When orthorhombic ZrLu2O5 (Cmcm) is calculated with r2SCAN shifted to the HSE06 gap, the n (E ∥ a, λ = 589 nm) is 1.89, the n (E ∥ b, λ = 589 nm) is 1.93 and the index of refraction along c at a wavelength of 589 nm is 1.93.
When orthorhombic PdNi2O4 (Cmmm) is calculated with r2SCAN+U shifted to the HSE06 gap, the n (E ∥ a, λ = 589 nm) is 2.42, the n (E ∥ b, λ = 589 nm) is 2.51 and the index of refraction along c at a wavelength of 589 nm is 2.68.
We ran r2SCAN+U shifted to the HSE06 gap on triclinic MoCeLi2F8 (P-1) and found that its refractive index at 589 nm in a direction 37° from the b axis is 1.49, its refractive index at 589 nm at 41° to the c axis is 1.52 and its refractive index at 589 nm at 49° to the c axis is 1.54.
We ran r2SCAN+rVV10 shifted to the HSE06 gap on monoclinic SnTlLiSe2 (C2/m) and found that its n(589 nm, E ⊥ ab) is 3.25, its n (E ∥ b, λ = 589 nm) is 3.96 and its n (E ∥ a, λ = 589 nm) is 4.69.